Relaxed structures from a DFT study of Si3Ge (P-4m2) with As on 1.04% of the Si sites (3.8×10²⁰ cm⁻³); ordered alloy, periodic array of neutral dopants, site beside 2 Si and 2 Ge, at the undoped r2SCAN lattice

They can include metastable forms, forms that only their symmetry keeps from distorting, and reference structures, such as a clean host or a free molecule. Many lattices were held, and may come from another functional.

A doped cell (1 As, 32 Ge and 95 Si atoms), relaxed in r2SCAN on the undoped crystal's lattice:
128
Lattice="7.7711 7.7711 10.9852 7.7711 -7.7711 -10.9852 -7.7711 7.7711 -10.9852" pbc="T T T"
Si 1.938 -0.016 -17.873
Ge 0 -0.001 -16.467
Ge 0 3.886 -16.467
Si 3.882 -1.945 -15.074
Si 0 1.943 -15.067
Si 3.884 1.943 -15.071
Si 1.942 -1.942 -13.73
Si -1.944 1.943 -13.729
Si 1.944 1.943 -13.729
Si -1.942 5.827 -13.73
Si 1.942 5.827 -13.73
Si 5.804 -3.89 -12.403
Si 1.941 0 -12.389
Si 5.826 0.001 -12.39
Si -1.941 3.886 -12.389
Si 1.941 3.886 -12.389
Si 5.826 3.885 -12.39
Ge 0 0.001 -10.984
Ge 3.884 0.003 -10.987
Ge -3.884 3.883 -10.987
Ge 0 3.885 -10.984
Ge 3.884 3.883 -10.987
Ge -3.875 7.764 -10.984
Ge 0 7.769 -10.983
Ge 3.875 7.764 -10.984
As 7.771 -5.828 -9.581
Si 3.881 -1.938 -9.581
Si 7.771 -1.923 -9.559
Si 0 1.943 -9.58
Si 3.884 1.943 -9.581
Si 7.771 1.943 -9.577
Si -3.881 5.823 -9.581
Si 0 5.826 -9.581
Si 3.881 5.823 -9.581
Si 7.771 5.809 -9.559
Si 1.94 -1.941 -8.238
Si 5.82 -1.936 -8.237
Si -1.943 1.943 -8.239
Si 1.943 1.943 -8.239
Si 5.826 1.943 -8.24
Si -5.82 5.821 -8.237
Si -1.94 5.827 -8.238
Si 1.94 5.827 -8.238
Si 5.82 5.821 -8.237
Si -5.776 9.714 -8.198
Si -1.941 9.714 -8.234
Si 1.941 9.714 -8.234
Si 5.776 9.714 -8.198
Si 5.833 -3.87 -6.888
Si 9.709 -3.87 -6.888
Si 1.943 0.001 -6.898
Si 5.828 0.005 -6.894
Si 9.714 0.005 -6.894
Si -1.943 3.884 -6.898
Si 1.943 3.884 -6.898
Si 5.828 3.881 -6.894
Si 9.714 3.881 -6.894
Si -1.942 7.769 -6.898
Si 1.942 7.769 -6.898
Si 5.833 7.755 -6.888
Ge 0 -0.001 -5.496
Ge 3.884 0 -5.493
Ge 7.771 0.001 -5.493
Ge -3.884 3.885 -5.493
Ge 0 3.887 -5.496
Ge 3.884 3.885 -5.493
Ge 7.771 3.885 -5.493
Ge -3.88 7.774 -5.491
Ge 0 7.772 -5.493
Ge 3.88 7.774 -5.491
Ge -3.88 11.654 -5.491
Ge 3.88 11.654 -5.491
Si 3.889 -1.941 -4.088
Si 7.771 -1.938 -4.084
Si 11.653 -1.941 -4.088
Si 0 1.943 -4.095
Si 3.891 1.943 -4.091
Si 7.771 1.943 -4.089
Si 11.651 1.943 -4.091
Si 0 5.827 -4.091
Si 3.889 5.826 -4.088
Si 7.771 5.823 -4.084
Si 0 9.714 -4.089
Si 3.887 9.714 -4.085
Si -1.943 1.943 -2.758
Si 1.943 1.943 -2.758
Si 5.83 1.943 -2.747
Si 9.713 1.943 -2.747
Si -1.941 5.834 -2.75
Si 1.941 5.834 -2.75
Si 5.829 5.829 -2.745
Si -1.942 9.714 -2.747
Si 1.942 9.714 -2.747
Si -1.941 13.594 -2.75
Si 1.941 13.594 -2.75
Si 1.967 0.004 -1.418
Si 5.834 0 -1.408
Si 9.708 0 -1.408
Si 13.575 0.004 -1.418
Si 1.967 3.881 -1.418
Si 5.834 3.885 -1.408
Si 9.708 3.885 -1.408
Si 1.945 7.772 -1.405
Si 5.83 7.771 -1.404
Si 1.945 11.656 -1.405
Ge 0 3.961 -0.051
Ge 0 15.466 -0.051
Ge 3.896 3.892 0.001
Ge 7.771 3.887 0.003
Ge 11.646 3.892 0.001
Ge 0 7.775 -0.006
Ge 3.887 7.774 -0.002
Ge 0 11.653 -0.006
Si 3.897 1.943 1.392
Si 7.771 1.943 1.403
Si 11.645 1.943 1.392
Si 3.89 5.833 1.405
Si 7.771 5.83 1.405
Si 3.887 9.714 1.404
Si 1.952 5.835 2.748
Si 5.831 5.83 2.747
Si 1.945 9.714 2.745
Si 5.829 3.887 4.087
Si 9.713 3.887 4.087
Si 5.828 7.772 4.087
Ge 7.771 3.885 5.492
Ge 3.887 7.771 5.492
Si 7.771 5.829 6.894

A doped cell (1 As, 32 Ge and 95 Si atoms), relaxed in r2SCAN on the undoped crystal's lattice:
128
Lattice="7.7711 7.7711 10.9852 7.7711 -7.7711 -10.9852 -7.7711 7.7711 -10.9852" pbc="T T T"
Si 1.943 -0.057 -17.841
Ge -0.019 3.88 -16.468
Si 3.883 -1.949 -15.071
Si 0 1.943 -15.061
Si 3.885 1.943 -15.06
Si 1.943 -1.942 -13.729
Si 1.943 1.943 -13.723
Si -1.945 5.826 -13.732
Si 1.943 5.827 -13.729
Si 5.823 -3.888 -12.392
Si 1.943 -0.002 -12.387
Si 5.826 0 -12.389
Si -1.941 3.885 -12.389
Si 1.943 3.887 -12.387
Si 5.826 3.885 -12.389
Ge 3.884 -3.883 -10.985
Ge 0 0.001 -10.984
Ge 3.885 0.001 -10.984
Ge 0 3.884 -10.984
Ge 3.885 3.884 -10.984
Ge -3.891 7.752 -10.995
Ge 0.001 7.768 -10.985
Ge 3.884 7.768 -10.985
Si 7.714 -5.828 -9.622
Si 3.883 -1.941 -9.581
Si 7.763 -1.934 -9.58
Si 0.001 1.943 -9.58
Si 3.885 1.943 -9.58
Si 7.769 1.943 -9.579
Si -3.878 5.819 -9.58
Si 0.003 5.826 -9.581
Si 3.883 5.826 -9.581
Si 7.763 5.819 -9.58
Si 1.943 -1.941 -8.238
Si 5.823 -1.938 -8.239
Si -1.941 1.943 -8.239
Si 1.943 1.943 -8.239
Si 5.827 1.943 -8.239
Si -1.938 5.823 -8.239
Si 1.943 5.827 -8.238
Si 5.823 5.823 -8.239
Si -1.929 9.714 -8.222
Si 1.943 9.714 -8.236
Si 5.815 9.714 -8.222
Si 5.819 -3.878 -6.897
Si 9.714 -3.828 -6.855
Si 1.943 0.001 -6.898
Si 5.826 0.003 -6.897
Si 9.714 0.003 -6.891
Si -1.941 3.883 -6.897
Si 1.943 3.885 -6.898
Si 5.826 3.883 -6.897
Si 9.714 3.882 -6.891
Si -1.934 7.763 -6.897
Si 1.943 7.769 -6.899
Si 5.819 7.763 -6.897
Ge 0.001 0 -5.494
Ge 3.884 0 -5.494
Ge 7.768 0.001 -5.493
Ge -3.883 3.884 -5.493
Ge 0.001 3.885 -5.494
Ge 3.884 3.885 -5.494
Ge 7.768 3.884 -5.493
Ge -3.866 7.776 -5.483
Ge 0.006 7.771 -5.489
Ge 3.88 7.771 -5.489
Ge 7.752 7.776 -5.483
Ge -3.866 11.651 -5.483
Ge 0.006 11.657 -5.489
Ge 3.88 11.657 -5.489
Si 3.885 -1.941 -4.089
Si 7.773 -1.937 -4.085
Si 11.654 -1.937 -4.085
Si -0.002 1.943 -4.091
Si 3.887 1.943 -4.091
Si 7.772 1.943 -4.087
Si 11.655 1.943 -4.087
Si 0 5.826 -4.089
Si 3.885 5.826 -4.089
Si 7.773 5.823 -4.085
Si 0.001 9.714 -4.087
Si 3.885 9.714 -4.087
Si 1.943 1.943 -2.755
Si -1.942 1.943 -2.749
Si 5.827 1.943 -2.749
Si 9.714 1.943 -2.746
Si -1.94 5.831 -2.746
Si 1.943 5.833 -2.75
Si 5.826 5.831 -2.746
Si -1.938 9.714 -2.743
Si 1.943 9.714 -2.746
Si 5.824 9.714 -2.743
Si -1.94 13.597 -2.746
Si 1.943 13.595 -2.75
Si 1.943 0 -1.417
Si 5.834 0.002 -1.407
Si 9.714 0.001 -1.405
Si 13.594 0.002 -1.407
Si 1.943 3.885 -1.417
Si 5.834 3.883 -1.407
Si 9.714 3.884 -1.405
Si 1.943 7.772 -1.406
Si 5.831 7.771 -1.404
Si 1.943 11.656 -1.406
Ge 0.005 3.905 -0.01
Ge 3.88 3.905 -0.01
Ge 7.772 3.889 0.001
Ge 0 7.777 -0.004
Ge 3.886 7.777 -0.004
Ge 0 11.651 -0.004
Ge 3.886 11.651 -0.004
Ge 0.005 15.523 -0.01
Si 3.943 1.943 1.363
Si 7.774 1.943 1.398
Si 11.653 1.943 1.398
Si 3.893 5.837 1.405
Si 7.774 5.83 1.404
Si 3.887 9.714 1.407
As 1.943 1.943 2.746
Si 1.943 5.842 2.73
Si 5.833 5.833 2.746
Si 1.943 9.714 2.743
Si 1.943 13.586 2.73
Si 5.837 3.893 4.088
Si 9.714 3.887 4.086
Si 5.83 7.774 4.089
Ge 3.889 7.772 5.492
Si 7.771 5.83 6.896
